Calculated properties

According to r²SCAN, Ti2Nb3Mo4 (I4/mmm) has a shear modulus of 21 GPa and a Young's modulus of 61 GPa.
According to r²SCAN, the (310) facet of Mg3NF3 (Pm-3m) has a surface energy of 1.25 J/m2.
According to r²SCAN, Sr2CaSbO6 (P21/c) has a bulk modulus of 114 GPa.
According to Meep, on r²SCAN with the gap of HSE06, ZnAuF5 (P-1) has a wire-grid extinction ratio at 193 nm of 4.8 dB and a wire-grid transmittance at 193 nm of 70 %.
At the HSE level, MoAs14O24 (P1) shows a volume of 19.5 Å³/atom.
At the r²SCAN+rVV10 level, MgZn2S3 (Cmc21) shows a bulk modulus of 74 GPa.
According to r²SCAN+U, SrCaMnO4 (I4mm) has a shear modulus of 90 GPa and a Young's modulus of 224 GPa.
According to BEEF-vdW, Sr2Nb5O9 (P4/mmm) has an energy of formation of -2.55 eV/atom.